Computed values

compound & symmetry & system & functional & remark & result \\
\hline
α-cristobalite SiO2(101) with 4.9 single silanols per nm² & - & band of the Hf-O stretch of O bonded to Hf (one mode per cell) at the reacting site after the step O-HfCl3* + O → O-HfOCl2* + Cl (earlier: HfCl4 binds at O-H and loses Cl as HCl), 1.6 nm² cell & rev-vdW-DF2 & such values missed their lab check in r2SCAN+rVV10; the product may have lower forms & ω_harm 603 1/cm \\
hydroxylated monoclinic HfO2(001), with 7.6 bridging OH per nm² & - & reacted hexafluoroacetylacetone (enol) (split into C5HF6O2 (on Hf) and H (on O)), coverage 0.95 per nm² & r²SCAN on r²SCAN+rVV10 geometries & other products may be lower & change in the vacuum energy level from the adsorbate-free to the adsorbate-covered surface 0.35 eV \\
gas-phase formation of Si(CH₃)₂(NH₂)₂ and CH₄ from Si(CH₃)₃(NH₂) and NH₃ by protonolysis & - & - & PBE0-D3(BJ)//ωB97X-D3(BJ) & - & ΔH_rxn at 298 K -63.0 kJ mol⁻¹ \\
PtAl₂ & Fm-3m & Ar bound to the Al vacancy, Ar adjacent to 4 Pt and 6 Al, E_f(vacancy) included, reference states: Ar gas for the solute, pure Al for the removed atom & DFT (r2SCAN) & not checked against measurements & solution energy E_sol excluding zero-point energy 5.99 eV; solution energy E_sol including zero-point energy 6.02 eV \\